With RPA@PBEsol on r²SCAN+rVV10 geometries, we obtain for a parallel bilayer of MoSe2 midway between AbA BcB and AbA CaC stacking (sites lettered from the bottom, anions in capitals) (remark: not checked against measurements; sensitive to the layer spacing, which this method didn't relax) a relative energy with respect to AbA BcB stacking of 14.74 meV per unit cell.
Calculations on the gas-phase dissociation Ge(OH)(dmamp)⁺ → Ge(dmamp) + OH⁺ (dmamp: 1-dimethylamino-2-methyl-2-propoxo) with ωB97M-V//ωB97X-D3(BJ) (remark: not checked against measurements) yield a dissociation energy at 0 K of 9.87 eV.
Calculations on the gas-phase dissociative ionization e⁻ + AlMe2I → AlMeI + CH3⁺ + 2 e⁻ with CCSD(T)//ωB97X-D3(BJ) (remark: not checked against measurements) yield a 0 K thermochemical limit for the reaction of 13.29 eV.
With r²SCAN+rVV10, we obtain for the TiN(100)-supported Pd_3 cluster (bare support) (most stable isomer not lying flat on the surface) a shortest Pd-Pd distance in the cluster of 2.52 Å, a shortest bond length to surface N of 2.03 Å, a total Bader charge of the cluster of -0.86 e, a total Hirshfeld spin moment of the cluster of 0.0 μB and an E_adh, frozen free-cluster reference (positive = bound) of 5.52 eV.
With DD-r²SCAN, we obtain for fluorine substituting for oxygen complexed with lithium substituting for zinc in InGaZnO4 (indium gallium zinc oxide) (No. 10) (cation-ordered cell, minimum-energy defect configuration for every charge state) (remark: not checked against measurements) a relaxation volume of the defect with charge 0 of -1.8 Å^3, a slope of the defect formation energy versus biaxial strain in the (001) plane (tensile positive) for charge state 0 of -35 meV/% and a ∂E_form/∂ε for [100] uniaxial loading with free lateral relaxation, tensile strain positive, charge 0 of -13 meV/%.
With rev-vdW-DF2, we obtain for the reaction SiH2OH* → SiHOH* + H* on Si-terminated hexagonal MoSi2(10-11) (remark: not checked against measurements; the surface itself rearranges) a ΔEr (each adsorbed species calculated separately) of -0.40 eV.
With DFT (PBEsol), we obtain for ScCu2Si2 (scandium copper silicide) (No. 139) (remark: not checked against measurements) a λ of 0.161, a transport electron-phonon coupling constant λtr along a of 0.181, a λtr along the c axis of 0.164 and an ω_log of 23.2 meV.
Calculations on the reactant complex of the gas-phase reaction Al(CH3CH(CH3)O)(CH3)2 + cyclo[NHSiH2NHSiH2] → Al(NHSiH2NHSiH2CH3)(CH3CH(CH3)O)(CH3) (singlet; second reactant: a molecular model of a silazane ring of two Si; surface modeled: silicon nitride) with ωB97M-V//ωB97X-D3(BJ) (remark: not checked against measurements; a structure keeps a stray imaginary mode) yield a H(298 K) − ΣH(free reactants, 298 K) of -93.3 kJ/mol.
Calculations on perovskite-phase BaTiO3 with Sn occupying 1 of the Ti sites in 8 formula units (R3m, stress-free, axes apc ≤ bpc ≤ cpc) with r²SCAN+rVV10 (remark: this method missed its lab check; the cell is polar, so this may be a frozen ferroelectric's response) yield a soft-mode wavenumber along a of 233 cm-1, a polar soft-mode frequency ωSM along b of 233 cm-1, a soft-mode frequency along the c axis of 233 cm-1, a fractional soft-mode contribution to ε_ion along a of 0.53, a fraction of the b-axis ionic permittivity due to the soft mode of 0.53 and a soft-mode dielectric strength normalised to the sum over all polar phonons (E ∥ c) of 0.53.
With DFT (r2SCAN), we obtain for NiSi (nickel silicide) (No. 62) (MnP-type, b < a < c, uniaxial tension along [010], all other stress components relaxed) (remark: not checked against measurements; not well converged with the k-mesh, so an early peak may not be real) a nominal tensile strain at the stress maximum of 16.6 %.
Calculations on rhodium substituting for aluminum in alpha-Al2O3 (charge 0, atom: Al with 6 O at 1.85 to 2.01 Å, 2.6 Å from the defect) with DFT (r2SCAN) yield a ground-state Bader charge of Al of 2.51 e and a Bader charge difference Δq of Al (defective minus pristine crystal) of 0.00 e.
With B2GP-PLYP-D3(BJ)//ωB97X-D3(BJ), we obtain for the gas-phase dissociative electron attachment e⁻ + WF5(NHtBu) → WF4(NHtBu)⁻ + F (remark: not checked against measurements) a 0 K thermochemical limit for the reaction of 3.01 eV.
With r²SCAN-D4//ωB97X-D3(BJ), we obtain for the gas-phase dissociative ionization e⁻ + GaMe2(iBu) → GaMe2 + iBu⁺ (rearranged) + 2 e⁻ (remark: not checked against measurements) a 0 K thermochemical limit for the reaction of 9.31 eV.
Calculations on a surface Si atom (bonded to 3 O, and to C of the adsorbate; 1.4 Å below the adsorbate-free surface's top heavy atom) beside reacted CF2 (turned into CHF2O (with OH from the slab, on Si)) on α-cristobalite SiO2(101) with 4.9 Q³ silanols/nm² (0.61 nm⁻² coverage) with r²SCAN ΔSCF on r²SCAN+rVV10 geometries (remark: its lab check passed, but had no case like this; other products may be lower) yield a Si 2p3/2 core-electron binding energy (CEBE) from the adsorbate-free substrate's vacuum level on a scale anchored to one measured line of 108.31 eV, a Si 2p3/2 binding energy shift relative to the substrate peak of -0.33 eV, a Si 2p3/2 initial-state shift vs. the substrate line of -0.19 eV and a final-state contribution to the Si 2p3/2 core-level shift relative to the substrate peak of -0.14 eV.
With B3LYP-D4/C-PCM, we obtain for the first transition state in the aqueous cleavage of the Si-N bond of Si(NHSiH3)3-NH2 (a cluster model of silicon nitride) by NH2O⁻ (3 further explicit waters, etchant at 1 mol/L, associative path; at this point: Si-O forms) a distance between the central Si and the leaving N of 1.735 Å, a magnitude of the imaginary vibrational frequency of 107 cm-1, a forming Si–O bond distance of 2.535 Å and an entering group–reaction centre–leaving group angle of 80 °.
With DFT (r2SCAN), we obtain for an O atom (bonded to 4 In; 2.90 Å from the defect) at an O vacancy holding two H (charge 0; as two H on metals; the missing O was bonded to 3 In; nearest metals In at 1.9 Å, In at 2.1 Å, In at 2.1 Å, In at 3.7 Å and In at 3.7 Å) in amorphous In-Ga oxide (In:Ga = 3:1) (remark: not checked against measurements; a learned potential made the glass; with the core hole its sign may differ) an initial-state chemical shift of the O 1s binding energy from its mean in the defect-free film of 0.11 eV and a change in the atom's initial-state O 1s binding energy on introducing the defect of -0.01 eV.
Calculations on bixbyite In2O3(111) with 3.4 bridging OH nm⁻², after Cl substitution of 1.1 OH nm⁻² (in-plane supercell area: 1.78 nm2) with r²SCAN+rVV10 yield an initial mean Bader charge of surface In later bonded to 1 added Cl of 1.97 e, a q_In from Bader analysis, averaged over surface In with 1 bonded added Cl, after modification of 1.93 e, an initial mean bond distance to back-bonded O neighbours, intact bonds, for surface In that takes up 1 added Cl of 2.204 Å and a final mean length of surviving In–O back bonds at surface In coordinated by 1 added Cl of 2.188 Å.
Calculations on β-phase Si3N4(10-10) with 4.5 NH2 and 4.5 NH per square nanometre and HCl adsorbed on it (coverage 0.76 per nm², reacted: split into Cl (unbound) and H (on N), 1 Cl-H bond opened) with r²SCAN+rVV10 (remark: not checked against measurements; other products may be lower) yield an energy change on reactive adsorption of the gas-phase molecule (negative if exothermic) of -1.52 eV.
With rev-vdW-DF2, we obtain for CH3F_ads → CH3_ads + F_ads on silicon-terminated NiSi2(111) (remark: a structure isn't fully relaxed) a length of the breaking C-F bond in the transition state of 1.85 Å, a TS imaginary mode frequency with a frozen slab (absolute value) of 406 cm-1, a total net Bader charge of the adsorbed species in the TS geometry of -0.42 e and a zero-point energy correction to the forward activation energy of -0.09 eV.
Calculations on hexagonal SiC (4H, P6₃mc) with 1.3×10²¹ Ge atoms/cm³ occupying 2.78% of the C positions (periodically repeated neutral dopants, k site coordinated by 4 Si, r2SCAN lattice constants of the pristine host, site symmetry 3m, no SOC) with HSE06 on r²SCAN geometries (remark: not checked against measurements) yield a computed undoped host band gap of 3.137 eV.
With r²SCAN molecular dynamics, we obtain for one impact of a neutral 8 eV He atom on clean W(100) surface (target at 0 K, bombarded at normal incidence, line of incidence 1.19 Å from W in the surface plane and 1.11 Å from W 1.5 Å beneath it, depth zero at the highest host atom, negative on the vacuum side) (remark: one trajectory, not a mean) a projectile nearest-neighbour distance after 24 fs of 1.68 Å, a projectile nearest-neighbour distance after 33.9 fs of 1.72 Å, a projectile nearest-neighbour distance after 46.2 fs of 2.22 Å, a projectile nearest-neighbour distance after 56.7 fs of 3.09 Å and a projectile nearest-neighbour distance after 63.5 fs of 3.94 Å.
With B2GP-PLYP-D3(BJ)//ωB97X-D3(BJ), we obtain for dissociative electron attachment to gas-phase NbF5(C2H4) yielding NbF4(C2H4)⁻ + F (remark: not checked against measurements) a 0 K thermochemical limit for the reaction of 2.65 eV.
Calculations on inward diffusion of B at the ferromagnetic Co(0001) surface (2.1 B atoms/nm², from its most stable site on the surface to that up to 2.15 Å deep) with rev-vdW-DF2 + harmonic transition-state theory (remark: not checked against measurements) yield a log₁₀[k(200 °C)/s⁻¹] of -2.8, a log₁₀[k(300 °C)/s⁻¹] of -0.1 and a log₁₀[k(400 °C)/s⁻¹] of 1.8.
With detailed balance with unit sticking on RPBE//rev-vdW-DF2, we obtain for CH2NH adsorbed on Si-terminated NbSi2(10-12) (remark: the same calculation in rev-vdW-DF2 missed its lab check on binding energies) a log10 k_des (s⁻¹) at 200 °C of 6.7, a log10 k_des (s⁻¹) at 300 °C of 8.6 and a log10 k_des (s⁻¹) at 400 °C of 10.0.
With TASK on r²SCAN geometries, we obtain for SiGe (space group F-43m) doped with 3.7×10²⁰ cm⁻³ Sb occupying 1.56% of the Ge sublattice (ordered alloy phase, periodic dopants in the neutral charge state, undoped r2SCAN lattice vectors, spin-orbit effects omitted) (remark: not checked against measurements) a height of the Fermi level above the conduction band bottom for rigid-band doping of the pure crystal to the same free-electron density of 0.148 eV and a density of states at the Fermi energy for a rigid-band model of the pristine host with equal electron density of 3.6e+21 per eV per cm³.
With transition-state theory on r²SCAN+rVV10, we obtain for the reaction SiH2Cl2(g) → SiH2Cl* + Cl* (dissociative adsorption; the two halves go to the two atoms of one dimer) at whichever two nearby dimer atoms give the lowest path (bare Si and bare Si) on clean Si(001)-2×1 (2.36 nm² cell) (remark: this method missed its lab check on barriers) a log10 of the number of barrier crossings per second per free site from the gas at 1 Torr, 400 °C of 3.4, a log10 of the number of barrier crossings per second per free site from the gas at 1 Torr, 600 °C of 2.9, a log10 of the number of barrier crossings per second per free site from the gas at 1 Torr, 800 °C of 2.6, a log10 of the number of barrier crossings per second per free site from the gas at 1 Torr, 1000 °C of 2.5, a log10 k (s⁻¹) for barrier crossing from the adsorbed state, 400 °C of 11.5 and a log10 k (s⁻¹) for barrier crossing from the adsorbed state, 600 °C of 11.6.
Calculations on the ligand transfer F* + GeCl4 → Cl* + GeFCl3, which hands Cl to a top Hf atom (originally bonded to 6 F) on HfF4(100) slab (in-plane supercell area: 1.52 nm2) with transition-state theory on ωB97M-V//r²SCAN+rVV10 (remark: r2SCAN+rVV10 missed its lab check on barriers; the products lie above the transition state) yield a common logarithm of the reaction frequency per free site in s⁻¹ at 150 °C, gas supplied at 1 Torr of -1.6, a common logarithm of the reaction frequency per free site in s⁻¹ at 250 °C, gas supplied at 1 Torr of -1.2, a common logarithm of the reaction frequency per free site in s⁻¹ at 350 °C, gas supplied at 1 Torr of -1.0, a log10 k (k in s⁻¹) at 150 °C, starting from the adsorbed state of 3.2, a log10 k (k in s⁻¹) at 250 °C, starting from the adsorbed state of 4.8 and a log10 k (k in s⁻¹) at 350 °C, starting from the adsorbed state of 5.9.
Calculations on Ge DB with Ge_2O backbonding near the GeO2/Ge(001) interface (0.9 Å into the Ge from interface 1, total charge 0, reaction: Ge-H → H in one of that atom's back bonds) with DFT (r2SCAN) (remark: one path at one site in one model; only H's modes are counted; not checked against measurements) yield a vibrational zero-point term in the forward activation barrier for ¹H of -0.052 eV, a ΔE_ZPE‡ (forward, D) of -0.037 eV, a zero-point vibrational energy correction to the reverse activation barrier, ordinary hydrogen (¹H) of -0.020 eV, a ZPE correction to the reverse activation energy (D) of -0.014 eV, a ΔE_ZPE (reaction, H) of -0.032 eV and a ZPE correction to the reaction energy (D) of -0.023 eV.
Calculations on the reactant complex of the gas-phase oxidative addition Rh(C2H4)Cp + CH3CH2I → Rh(C2H4)(C2H5)CpI (2S+1 = 1) with PW6B95-D3(BJ)//ωB97X-D3(BJ) (remark: not checked against measurements) yield a H(298 K) − ΣH(free reactants, 298 K) of -92.7 kJ/mol.
Calculations on the reaction RuCp2* → Ru(cyclo[CCHCHCHCH])(Cp)* + H* on Ru(0001) precovered with 1.3 (Cp) per nm² (periodic surface cell of 1.59 square nanometres) with optB88-vdW//rev-vdW-DF2 (remark: the same calculation in rev-vdW-DF2 missed its lab check on clean surfaces' barriers) yield an ETS − EIS, with the adsorbed reactant as initial state of 0.33 eV.
With DFT (LDA), we obtain for antipolar o-Hf0.5Zr0.5O2 (Pbca) with Ti substituted at 6.25% of the cation sites (coherent with the (001) plane of the polar phase at -1% biaxial strain, in its own most stable orientation, one SQS supercell (Hf15Zr15Ti2O64)) (remark: not checked against measurements) a short lattice constant of the pseudocubic cell of 4.926 Å, a second-longest pseudocubic lattice parameter of 5.024 Å and a maximum pseudocubic lattice parameter of 5.134 Å.
With r²SCAN-D4//ωB97X-D3(BJ), we obtain for the gas-phase dissociative electron attachment e⁻ + 1,4-C6H4(NH2)2 → C6H6N⁻ (SMILES Nc1cc[c]cc1) + NH2 (parent molecule: 1,4-diaminobenzene) (remark: not checked against measurements) a 0 K thermochemical limit for the reaction of 3.36 eV.